BiCa2BaAs [P4mm] by r2SCAN+SOC → S_undoped(900 K) -597 μV K⁻¹
V2Ba3S8 [R-3m] by r2SCAN+SOC → S_undoped(900 K) 566 μV K⁻¹
TaS5 [P21/m] by r2SCAN+SOC (remark: The undoped crystal's own electrons and holes change the coefficient by 10 μV/K or more up to 10²¹ per cm³ at 300 K, up to 10²¹ at 600 K and up to 10²¹ at 900 K, and the second set's often at heavier doping and lower temperature too. Those values, of which some even have their sign reversed, hang on the overlap, and on giving electrons and holes the same relaxation time. r2SCAN can close a real gap. HSE06 gives these bands no gap) → S_undoped(300 K) -6 μV K⁻¹, S_undoped(600 K) -11 μV K⁻¹, S_undoped(900 K) -15 μV K⁻¹
YSe2 [P21/c] by HSE06+SOC → intrinsic Seebeck coefficient along the direction of highest electrical conductivity at 300 K 730 μV K⁻¹, intrinsic Seebeck coefficient along the direction of highest electrical conductivity at 600 K 433 μV K⁻¹, intrinsic Seebeck coefficient along the direction of highest electrical conductivity at 900 K 333 μV K⁻¹, undoped Seebeck coefficient along the second-best conducting direction at 300 K 387 μV K⁻¹, undoped Seebeck coefficient along the second-best conducting direction at 600 K 229 μV K⁻¹, undoped Seebeck coefficient along the second-best conducting direction at 900 K 174 μV K⁻¹